DFT results

Calculations on tetragonal V2Sc (No. 139) with HSE06 yield a density of electronic states g(E) within roughly 0.2 eV on either side of the Fermi level of 0.650 states/eV per atom and an average v_F of 3.800 10⁵ m/s.

Calculations on an orthorhombic Cu5Pd(100) slab (No. 65) (film thickness 7.3 Å) with EV93 (remark: doubtful) yield a density of electronic states g(E) within roughly 0.2 eV on either side of the Fermi level of 0.364 states/eV per atom.

With LDA, we obtain for a (001) film of Pd4Ni (about 9 Å thick ({100} on the underlying cubic axes)) a density of electronic states g(E) within roughly 0.2 eV on either side of the Fermi level of 1.738 states/eV per atom, a spin polarisation near the Fermi level of -34.25 % and a maximum site-projected spin moment of 0.850 Bohr magnetons.

Calculations on rhombohedral InCu2Ba (No. 166) with r²SCAN yield a density of electronic states g(E) within roughly 0.2 eV on either side of the Fermi level of 0.537 states/eV per atom and an average v_F of 5.543 10⁵ m/s.

Calculations on trigonal PdPtTe3Se (No. 156) with PBEsol yield a density of electronic states g(E) within roughly 0.2 eV on either side of the Fermi level of 0.503 states/eV per atom.

With N12, we obtain for a rhombohedral CuCo4(10-11) slab (No. 166) (film thickness 8.5 Å) a density of electronic states g(E) within roughly 0.2 eV on either side of the Fermi level of 1.128 states/eV per atom, a spin polarisation near the Fermi level of -74.05 % and a maximum site-projected spin moment of 1.729 Bohr magnetons.

Calculations on a tetragonal Sn2Ir2Ce(100) slab (No. 129) (film thickness 6.6 Å) with PBEsol (remark: doubtful) yield a density of electronic states g(E) within roughly 0.2 eV on either side of the Fermi level of 2.134 states/eV per atom and a spin polarisation near the Fermi level of 70.39 %.

With r²SCAN-L, we obtain for a NiAs-type scandium monotelluride(11-20) slab (No. 194) (film thickness 18.2 Å) a density of electronic states g(E) within roughly 0.2 eV on either side of the Fermi level of 0.796 states/eV per atom.

With r²SCAN, we obtain for a film with its surfaces parallel to the (110) planes of Zn4Ag3Pt (≈8 Å thick, Ag → Au substitution at the outermost Ag sites) (remark: doubtful) a density of electronic states g(E) within roughly 0.2 eV on either side of the Fermi level of 0.292 states/eV per atom.

Calculations on orthorhombic NiIr2La2 (No. 71) with PBEsol yield a density of electronic states g(E) within roughly 0.2 eV on either side of the Fermi level of 0.509 states/eV per atom, an isotropic shear modulus μ (Hill approximation) of 26.32 GPa, a Young's modulus (Voigt–Reuss–Hill average) of 73.76 GPa, an isotropic Poisson ratio (VRH) of 0.401, an aggregate compressional wave velocity V_P of 3.682 km/s and an isotropic aggregate V_S of 1.496 km/s.

With LDA, we obtain for the (110) surface of Co2GaAl (Fm-3m) (10.0 Å film) a density of electronic states g(E) within roughly 0.2 eV on either side of the Fermi level of 0.637 states/eV per atom.

With AM05, we obtain for a (100) film of Zr2ZnAl (about 11 Å thick ({110} on the underlying tetragonal axes), with Tl for the outermost Al) a density of electronic states g(E) within roughly 0.2 eV on either side of the Fermi level of 0.912 states/eV per atom.

With LDA, we obtain for a cubic VTa3(110) slab (No. 225) (film thickness 6.8 Å) a density of electronic states g(E) within roughly 0.2 eV on either side of the Fermi level of 1.357 states/eV per atom.

With vdW-DF-cx, we obtain for the (110) surface of Ag3CuAl3 (I4mm) (10.5 Å film) a density of electronic states g(E) within roughly 0.2 eV on either side of the Fermi level of 0.274 states/eV per atom.

Calculations on a hexagonal Co3Ti2Si(10-10) slab (No. 194) (film thickness 12.4 Å) with SOGGA yield a density of electronic states g(E) within roughly 0.2 eV on either side of the Fermi level of 1.075 states/eV per atom.

With HSE06, we obtain for tetragonal InNi3 (No. 139) (remark: doubtful: the average over energy may be far from the value at the Fermi level itself, and can even change the other way) a density of electronic states g(E) within roughly 0.2 eV on either side of the Fermi level of 0.507 states/eV per atom.

With AM05, we obtain for a hexagonal AlCrTaC(10-10) slab (No. 186) (film thickness 7.7 Å) a density of electronic states g(E) within roughly 0.2 eV on either side of the Fermi level of 0.793 states/eV per atom, a spin polarisation near the Fermi level of 16.34 % and a maximum site-projected spin moment of 2.849 Bohr magnetons.

With r²SCAN+rVV10, we obtain for tetragonal NiCaSb2 (No. 129) (remark: doubtful) a density of electronic states g(E) within roughly 0.2 eV on either side of the Fermi level of 0.484 states/eV per atom.

With HSE06, we obtain for a tetragonal Al8Rh(100) slab (No. 139) (film thickness 8.4 Å) a density of electronic states g(E) within roughly 0.2 eV on either side of the Fermi level of 0.318 states/eV per atom.

With BEEF-vdW, we obtain for a tetragonal NbTi2Ge2(100) slab (No. 127) (film thickness 13.6 Å) a density of electronic states g(E) within roughly 0.2 eV on either side of the Fermi level of 0.829 states/eV per atom.

With HISS, we obtain for tetragonal ZnCoMn2 (No. 99) a density of electronic states g(E) within roughly 0.2 eV on either side of the Fermi level of 0.431 states/eV per atom, a spin polarisation near the Fermi level of -48.66 % and a maximum site-projected spin moment of 3.772 Bohr magnetons.

With PBEsol, we obtain for orthorhombic Pt4CoFe5 (No. 47) a density of electronic states g(E) within roughly 0.2 eV on either side of the Fermi level of 0.802 states/eV per atom, a spin polarisation near the Fermi level of -42.18 %, an isotropic shear modulus μ (Hill approximation) of 89.23 GPa, a Young's modulus (Voigt–Reuss–Hill average) of 236.6 GPa, a maximum site-projected spin moment of 2.888 Bohr magnetons and an isotropic Poisson ratio (VRH) of 0.326.

With HSE06, we obtain for a tetragonal Co5Hf4Y(101) slab (No. 123) (film thickness 9.2 Å) a density of electronic states g(E) within roughly 0.2 eV on either side of the Fermi level of 0.323 states/eV per atom, a spin polarisation near the Fermi level of 31.04 % and a maximum site-projected spin moment of 1.694 Bohr magnetons.

With HISS+SOC, we obtain for tetragonal Cu2Au (No. 139) a density of electronic states g(E) within roughly 0.2 eV on either side of the Fermi level of 0.222 states/eV per atom and an average v_F of 13.18 10⁵ m/s.